Calculated properties

* ordered HgGa0.5Al0.5 (C2/m): LDA (remark: doubtful) ⟨v_F⟩ 12.05 10⁵ m/s
* Hf2RuRh (Fm-3m): LDA (remark: doubtful) ⟨v_F⟩ 4.356 10⁵ m/s
* Sr2Y (I4/mmm): HISS ⟨v_F⟩ 2.463 10⁵ m/s
* LaBr2 (R3m), +1.2% biaxial strain in the (0001) plane: HSE06+D3(BJ) ⟨v_F⟩ 1.555 10⁵ m/s, strain energy E_s 1.767 meV per atom, mean in-plane stress σ_∥ (positive = tensile) 0.727 GPa
* LiCu3 (Pmm2), keeping the PdCu3 lattice: HSE06 (remark: doubtful) ⟨v_F⟩ 9.274 10⁵ m/s
* HfGe (Cmcm): r2SCAN (remark: doubtful) ⟨v_F⟩ 4.630 10⁵ m/s
* WTa (Fd-3m): r2SCAN+SOC (remark: doubtful) ⟨v_F⟩ 6.297 10⁵ m/s
* Mg2CuSn (P4/mmm), on the lattice of Mg2AuSn: LDA (remark: doubtful) ⟨v_F⟩ 9.903 10⁵ m/s
* LiAgCu (Imm2): r2SCAN (remark: doubtful) ⟨v_F⟩ 9.629 10⁵ m/s
* MoGeO2 (C2/m): r2SCAN ⟨v_F⟩ 6.505 10⁵ m/s
* TiPd (P4/nmm): MS-B86bl (remark: doubtful) ⟨v_F⟩ 2.287 10⁵ m/s
* SrPdCu2 (R-3m): sX-LDA ⟨v_F⟩ 7.635 10⁵ m/s
* L12 Pt3Cu (Pm-3m): PBEsol (remark: doubtful) ⟨v_F⟩ 4.141 10⁵ m/s
* La3Sn (Pm-3m): HSE06 (remark: doubtful) ⟨v_F⟩ 3.777 10⁵ m/s
* Y2RuNi (P4/mmm): HSE06 (remark: doubtful) ⟨v_F⟩ 5.403 10⁵ m/s
* V (Im-3m), uniaxially strained by -0.75% along [111]: AM05 ⟨v_F⟩ 4.070 10⁵ m/s, unscreened plasma energy averaged over polarisation directions 8.420 eV, intraband plasma energy for polarisation parallel to the basal plane 8.421 eV, bare c-axis plasma frequency ω_p,c 8.418 eV, directionally averaged resistivity–mean free path product 3.386 10⁻¹⁶ Ω m², ρλ perpendicular to the c-axis 3.378 10⁻¹⁶ Ω m²; vs measured: unstrained V (Im-3m): plasma energy = 5.29 eV (from infrared Drude fit, optical)
* MgZr3 (I4/mmm), biaxial ε_∥ = -0.75%, (001) plane: r2SCAN ⟨v_F⟩ 2.510 10⁵ m/s, strain energy E_s 1.250 meV per atom, mean in-plane stress σ_∥ (positive = tensile) -1.133 GPa
* RuIrGa2 (P4/mmm): PBEsol (remark: doubtful) ⟨v_F⟩ 5.244 10⁵ m/s
* Nb2MoZn (P4/mmm): PBEsol+SOC (remark: doubtful) ⟨v_F⟩ 3.900 10⁵ m/s
* CaPtAs (P-6m2): rSCAN (remark: doubtful) ⟨v_F⟩ 6.411 10⁵ m/s
* TiMo2Ga (P4/mmm): r2SCAN (remark: doubtful) ⟨v_F⟩ 5.445 10⁵ m/s
* BaTeSe2 (P4mm), biaxial ε_∥ = +1%, (001) plane: HSE06 ⟨v_F⟩ 4.365 10⁵ m/s
* ZrAu2In (Pmmm): HSE06 (remark: doubtful) ⟨v_F⟩ 7.540 10⁵ m/s
* NiAs-type ScTe: r2SCAN (remark: doubtful) ⟨v_F⟩ 2.987 10⁵ m/s
* Ni2CuGa (P4/mmm), keeping the Pt2CuGa lattice: r2SCAN (remark: doubtful) ⟨v_F⟩ 3.253 10⁵ m/s
* BaIrTe (P-6m2): HSE06 (remark: doubtful) ⟨v_F⟩ 5.686 10⁵ m/s
* MgIn3 (Pm-3m): HSE06 (remark: doubtful) ⟨v_F⟩ 14.01 10⁵ m/s
* RuCu3 (Cmmm): vdW-DF2 (remark: doubtful) ⟨v_F⟩ 5.152 10⁵ m/s
* Au2MgZn (P4/mmm): HSE06 (remark: doubtful) ⟨v_F⟩ 14.43 10⁵ m/s
* GaAs (P63/mmc): MS1 (remark: doubtful) ⟨v_F⟩ 8.448 10⁵ m/s
* L12 TiPd3 (Pm-3m), biaxial ε_∥ = -0.75%, (111) plane: r2SCAN+rVV10 ⟨v_F⟩ 2.348 10⁵ m/s, strain energy E_s 2.312 meV per atom, mean in-plane stress σ_∥ (positive = tensile) -3.260 GPa
* Y2PtIn (P4/mmm): r2SCAN (remark: doubtful) ⟨v_F⟩ 4.478 10⁵ m/s